First-principles data

According to HSE06, BaMn$_{2}$N$_{2}$ (I4/mmm) has a total magnetic moment per atom of 0.0 μB per atom.